Simulation summary

* Zr4PN2 (space group Cmcm): r²SCAN main component Vzz of the EFG tensor at P -3.56 ×10²¹ V/m², asymmetry parameter of the electric field gradient at P 0.81, main component Vzz of the EFG tensor at N -1.26 ×10²¹ V/m², asymmetry parameter of the electric field gradient at N 0.88, absolute value of the nuclear quadrupole coupling constant of nitrogen 0.621 MHz, highest nuclear quadrupole resonance frequency of nitrogen 0.603 MHz